| formula | symmetry | system | experiment | method | remark | result |
|---|---|---|---|---|---|---|
| AgCu2AsSe4 | P-42m | - | - | TASK | - | electronic DOS in a window of about ±0.2 eV centered on the Fermi energy 0.572 states/eV per atom |
| CuAuInSn2 | P3m1 | - | - | HISS | - | lowest optical-branch frequency at the BZ center (negative for an imaginary mode) 53.75 1/cm |
| NbVI6 | P-31m, no. 162 | -0.75% [11-20] uniaxial strain | - | DFT-LDA | - | electronic DOS in a window of about ±0.2 eV centered on the Fermi energy 0.765 states/eV per atom; spin polarization near the Fermi level 69.26 %; largest atomic spin magnetic moment 2.262 μ_B |
| Pt5Cu7 | Cm, no. 8 | +1.5% (001) biaxial strain | - | DFT (r2SCAN) | - | lattice parameter along the a axis 11.46 Å; b-axis length 3.816 Å; unit-cell parameter c 8.257 Å; ρ 14.76 g/cc; average nearest-neighbor distance 2.565 Å; shortest Pt–neighbor distance in the first coordination shell 2.549 Å |
| L10 CoPt | P4/mmm | +1.12% shear strain between [100] and [001] | unstrained CoPt (phase not stated): band gap = 0 eV (metallic, no gap) | hybrid DFT (HSE06) | doubtful: it relaxed to a cell whose proportions differ from the given one's by over 8% | computed E_g 0.0 eV |
| Au7Li | I4/mmm | on the lattice of Au7Cu | - | DFT-LDA | - | computed E_g 0.0 eV |
| CsPdC2N2Br | I4/mmm, no. 139 | pressurized to 2 GPa | - | hybrid DFT (HSE06) | - | average volume per atom 23 Å³/atom |
| montroydite (HgO) | Pnma | -1.5% uniaxial strain along [100] | - | r2SCAN+rVV10 | - | electron band mass 1.02 m_0 |
| PbTi4O9 | C2, no. 5 | - | - | DFT (r2SCAN) | - | average volume per atom 14 Å³/atom |
| C4H9NO2Se | P-1, no. 2 | +1% strain along the [010] axis, no transverse cell relaxation | - | r2SCAN+D3(BJ) | - | computed minimum direct band gap 4.378 eV |
| Co2PtNi2Al5 | I4mm | - | - | DFT (PBEsol) | - | formation energy -0.7 eV atom⁻¹ |
| AuCd-type NbPt | - | under +3.6% shear between [010] and [001] | - | PBEsol+DMFT | - | maximum PM-phase persistent d-shell moment 0.148 μ_B; largest unscreened (instantaneous) d-shell local moment 1.742 μ_B; quasiparticle mass renormalization 1.122 |
| Sc5P4Se | Immm, no. 71 | - | - | DFT (PBEsol) | - | formation energy -1.6 eV atom⁻¹ |
| La4PdAg3 | Pmm2, no. 25 | - | - | DFT (r2SCAN) | - | lattice parameter along the a axis 4.039 Å; b-axis length 4.893 Å; unit-cell parameter c 11.34 Å; ρ 7.303 g/cc; average nearest-neighbor distance 3.071 Å; shortest La–neighbor distance in the first coordination shell 3.045 Å |
| WHf2Si2C5 | R3m, no. 160 | - | - | DFT (PBEsol) | - | average volume per atom 13 Å³/atom |
| Rb2Ag2ZrSe4 | C222, no. 21 | - | - | DFT (r2SCAN) | - | computed minimum direct band gap 2.403 eV |
| Pt2Zn4GaSi | P-6m2, no. 187 | - | - | PET-MAD-S 1.6 (machine-learned potential) | - | average volume per atom 15 Å³/atom |
| MgC2 | P42/mnm, no. 136 | +0.75% (110) biaxial strain | - | hybrid DFT (HSE06) | - | electron band mass 0.42 m_0 |
| K8NaLi3As4 | Imm2, no. 44 | - | - | PET-MAD-S 1.6 (machine-learned potential) | - | Voigt–Reuss–Hill shear modulus 10.11 GPa; modulus of elasticity (Hill average) 25.20 GPa; Poisson's ratio from the Hill-averaged bulk and shear moduli 0.246; isotropic aggregate V_P 3.658 km/s; isotropic aggregate V_S 2.123 km/s; Debye temperature from elastic constants 224.8 K |
| VZr4S6Se4 | P3m1 | - | - | rVV10 | - | electronic DOS in a window of about ±0.4 eV centered on the Fermi energy 0.278 states/eV per atom; spin polarization near the Fermi level 58.77 %; largest atomic spin magnetic moment 1.271 μ_B |
| Na2La2SbCl5 | I4/mmm, no. 139 | - | - | DFT-LDA | doubtful: the gap is so narrow that the bands may be crossed or inverted | computed minimum direct band gap 0.025 eV |
| HfNbCS | P3m1, no. 156 | - | - | DFT (r2SCAN) | - | average volume per atom 14 Å³/atom |
| Ti5Ru3 | P4/mmm, no. 123 | +2.4% (100) biaxial strain | - | DFT (PBEsol) | - | computed E_g 0.0 eV |
| Bi2Sb4SeTe8 | Cm, no. 8 | +2.4% (001) biaxial strain | - | r2SCAN+D3(BJ) | - | ΔE vs. the undeformed cell 8.164 meV/atom; average in-plane normal stress (+ tensile, − compressive) 1.615 GPa |